Calculated properties

[HSE] rutile TiO₂, Cu_Ti defect, charge -1, spin 1, about D2h symmetry, nucleus: Ti with 6 O at 1.90 to 1.99 Å, 2.92 Å from the atom with the most spin, mean of 2 alike (remark: hardly checked against measurements for such a metal): smallest-magnitude principal value of the ⁴⁷Ti hyperfine tensor = 0.69 MHz, intermediate-magnitude principal value of the ⁴⁷Ti hyperfine tensor = 0.76 MHz, ⁴⁷Ti principal hyperfine coupling constant (largest in magnitude) = 1.23 MHz, core contribution to A_iso(⁴⁷Ti) = -0.24 MHz